First-principles data

## gaseous GaMe3(py)⁻, doublet, anion of: trimethyl(pyridine)gallium
ωB97X-D3(BJ) results
Hirshfeld charge of the gallium atom: 0.42 e
sum of Hirshfeld atomic charges within each CH3 ligand: -0.30 e
q_Hirshfeld(C5H5N): -0.53 e
Hirshfeld spin density on Ga: 0.01
Hirshfeld spin population on each methyl ligand: 0
stockholder spin population of the pyridine ligand: 0.98